DFT results

Q: What does r²SCAN+rVV10//rev-vdW-DF2 give for the reaction N2H4* → 2 NH2* on Mo(110) precovered with 1.8 CH2CHCHCH2 per nm² (1.12 nm² cell) (remark: not checked against measurements; the layer has a lower arrangement that the search missed)?
A: The ΔEr (each adsorbed species calculated separately) is -3.30 eV.

Task: estimate the optB88-vdW//rev-vdW-DF2 result for the reaction Ni(cyclo[CCHCHCHCH])(Cp)* → Ni(Cp)* + cyclo[CCHCHCHCH]* on Al-terminated Ni2Al3(10-11) (remark: this method puts whole depositions too far uphill).
Answer: ΔEr (each adsorbed species calculated separately) -0.74 eV

Q: What does rev-vdW-DF2 give for the reaction Zr(N(CH3)2)3(Cp)* → Zr(CH3NCH2)(N(CH3)2)2(Cp)* + H* on Al-terminated D023-ZrAl3(110) (remark: this method puts whole depositions too far uphill)?
A: The ΔEr (each adsorbed species calculated separately) is -0.61 eV.

Q: What does r²SCAN+rVV10//rev-vdW-DF2 give for *SiH4 → *SiH3 + *H on Rh(211) predosed with chlorine to 5.6 atoms nm⁻² (periodic surface cell of 1.07 square nanometres) (remark: not checked against measurements; an adsorbed state may be short-lived; only a state on top of the layer, and a chemisorbed one may have been missed; it may split as it lands; the slab's lower magnetic state isn't used)?
A: The ΔEr (each adsorbed species calculated separately) is -2.87 eV.

Q: What does r²SCAN+rVV10//rev-vdW-DF2 give for adsorbed CH3NH → adsorbed CH3N + adsorbed H on η2-CuAl(001) with Al/Cu termination, lattice axes labelled so that b < c < a (remark: not checked against measurements)?
A: The ΔEr (each adsorbed species calculated separately) is 0.87 eV.

Q: What does rev-vdW-DF2 give for the reaction AlCpI2* → AlCpI* + I* on Al-terminated NiAl(100) (remark: this method puts whole depositions too far uphill; an adsorbate's ring lies on the surface, and has nearly left its metal)?
A: The ΔEr (each adsorbed species calculated separately) is -0.43 eV.

Task: estimate the PBE0-D3(BJ) on r²SCAN+rVV10 geometries result for the reaction Si-H + CH3OH → Si-OCH3 + H2 of one molecule with one Si-H bond in hydrogenated a-Si containing 10 atomic percent hydrogen (represented by H12Si108) (one 1.5 Å Si–H bond picked for a low transition state, attacked Si bonded to H at 1.50 Å and Si at 2.35, 2.45 and 2.49 Å, leaving H bonded to 1 Si) (remark: the same calculation in r2SCAN+rVV10 missed its lab check on reaction energies; a learned potential made the glass; some cells of the glass have a lower form; counted from a lower form of the glass).
Answer: reaction energy (relative to the gas-phase molecule and pristine glass, by-product in the gas phase, negative if exothermic) -0.67 eV

Q: What does r²SCAN on r²SCAN+rVV10 geometries give for the reaction Al-O + H2 → Al-H + H-O of one molecule with one Al-O bond in Al3O3N (amorphous) (at one 1.78 Å bond picked for a low product, with the attacked Al bonded to 4 O and 1 N, and the leaving O to 3 Al at angles of 131° and 134° to the bond) (remark: the same calculation in r2SCAN+rVV10 missed its lab check on reaction energies; a learned potential made the glass; other bonds change too; the search is unsure in glasses with a metal; the attacked bond doesn't fully break)?
A: The E(product) − E(empty glass) − E(free molecule) is 0.39 eV.